Calculated properties

When InCo5S8 (C2/m) is calculated with vdW-DF2, the calculated energy gap is 0.00 eV.
When MoRuCoAl (Pmmm) is calculated with BEEF-vdW, the calculated energy gap is 0.00 eV.
We ran EV93 on Mg2AgO6I (R3) and found that its calculated energy gap is 0.87 eV.
When ordered AlP0.8As0.2 (R-3m) is calculated with HSE06, the calculated energy gap is 0.00 eV.
We ran PBE0-1/3+SOC on SiSb4Se7 (P-3m1) and found that its calculated energy gap is 0.78 eV.
We ran HSE06 on ordered Al0.5Ga1.5Se2Te (Cm) and found that its calculated energy gap is 1.74 eV.
We ran HSE06 on RhRu6Pt (P-6m2) (on the lattice of RhCo6Pt) and found that its calculated energy gap is 0.00 eV.
When Sc2Hf5ZrN8 (I4/mmm) (at 6 GPa) is calculated with HSE06, the calculated energy gap is 0.00 eV.
When InScBi (P4/nmm) is calculated with HSE06, the calculated energy gap is 0.00 eV.
When LiIn5S4Se4 (P-42m) (uniaxial strain ∥ [110]: -1%) is calculated with HSE06, the calculated energy gap is 2.11 eV.
When cubic perovskite RbUO3 is calculated with TM, the calculated energy gap is 0.91 eV.
We ran HSE06 on CaCdMo2O8 (I-4) (using the SrCaMo2O8 cell parameters) and found that its calculated energy gap is 4.04 eV.